When SnSi2Ge3 (Imm2) (-2% axial strain in the [010] direction) is calculated with PBEsol, the E(ε) − E(0) is 3.708 meV per atom and the uniaxial stress (tension positive) is -2.567 GPa.